Calculated properties

Calculations on the C–vacancy complex (C(O)–V(O)) in m-zirconia (charge -1, spin 1/2, on the O site with 4 Zr at a mean 2.21 Å and the O site with 3 Zr at a mean 2.09 Å, about C1 symmetry, nucleus: Zr with 6 O at 2.10 to 2.30 Å and 1 C at 2.19 Å, 6.19 Å from the atom with the most spin) with r2SCAN on HSE06 geometries (remark: hardly checked against measurements for such a metal; much of the isotropic part may be the PAW potential's error; the isotropic part is numerically unsure by about 3 MHz; the orbital term is left out, and may be large; the isotropic part lacks core polarization; in a test radical the isotropic part was over 25% off the all-electron value) yield an isotropic component of the ⁹¹Zr hyperfine tensor of -13.5 MHz.